First-principles data

DFT-PBE gives PbSi4C5 in No. 160 an effective mass of electrons of 0.37 mₑ.

DFT (LDA) gives A15 PtMo3 (remark: doubtful: it includes the strain energy of another functional's geometry) a heat of formation of -0.13 eV/atom.

optB88-vdW predicts that sodium lanthanum titanate in No. 121 (pressurized to 8 GPa) (remark: doubtful) has a harmonic mean of the directional hole effective masses of 2.092 mₑ.

PBE+D3(BJ) gives the tin lead oxide SnPbO2 in No. 99 ((001) in-plane biaxial strain of -4.5%) an out-of-plane strain normal to (001) of 5.030 %.

DFT-PBEsol predicts that ZrNb3CN3 in No. 6 ((001) in-plane biaxial strain of +2.4%) has an electronic density of states near the Fermi level (within about 0.2 eV) of 0.437 states/eV per atom, an E(ε) − E(0) of 23.84 meV per atom and a mean in-plane normal stress in the tension-positive convention of 14.20 GPa.

rSCAN gives the yttrium aluminum nitride YAlN2 in No. 123 a C33 of 367.3 GPa and a C44 of 161.2 GPa.

PET-MAD-S 1.6 (machine-learned potential) predicts that B2 cobalt aluminide in No. 221 (+0.75% axial strain in the [001] direction) has a V/N of 11.3 Å³ per atom.

DFT-PBE gives MnP-type iron arsenide (pressurized to 20 GPa) a highest spin magnetic moment among all atomic sites of 0.782 μB. In experiments on FeAs (MnP type, Pnma) at ambient pressure, the ordered moment is 0.5 μB (for Fe, double helix magnetic order).